Computed values

[LDA] Ga2SeTe2, two-dimensional structure, with the lattice vectors of Sc2SeTe2: workfunction = 5.43 eV
[PBEsol] NbS2 (niobium disulphide), two-dimensional structure, in-plane uniaxial ε = +1.5%, ⊥ shortest lattice translation: workfunction = 6.10 eV